Calculated properties

compound	functional	result
CH3CH2CH adsorbed on Sc/Si-terminated ScSi(010) (axes c < a < b)	rev-vdW-DF2	q_ads (Bader) -1.34 e; ΔWF on adsorption, 1.16 nm² per adsorbate -0.04 eV; highest adsorbate normal-mode frequency (harmonic approximation) 2980 cm⁻¹
CH₃CHCH adsorbate on the silicon-terminated (112) face of tetragonal-phase MoSi₂	rev-vdW-DF2	q_ads (Bader) -0.67 e; ΔWF on adsorption, 1.24 nm² per adsorbate -0.34 eV; highest adsorbate normal-mode frequency (harmonic approximation) 3023 cm⁻¹
WI adsorbate on the silicon-terminated (112) face of tetragonal-phase WSi₂	rev-vdW-DF2	q_ads (Bader) -0.06 e; ΔWF on adsorption, 1.24 nm² per adsorbate 0.09 eV; highest adsorbate normal-mode frequency (harmonic approximation) 214 cm⁻¹
adsorbed Ta(NH₂)F₃ on ε-TaN(101̄1) (N termination)	rev-vdW-DF2	q_ads (Bader) -0.64 e; ΔWF on adsorption, 1.12 nm² per adsorbate -0.14 eV; highest adsorbate normal-mode frequency (harmonic approximation) 3446 cm⁻¹